r2SCAN+D3(BJ) gives BiLi₂SbS₄ in P2/m a lowest zone-center optical phonon frequency (negative if imaginary) of -70.50 cm-1, an orientationally averaged electronic relative permittivity εr,∞ of 9.480 and an isotropically averaged refractive index n(λ → ∞) of 3.079.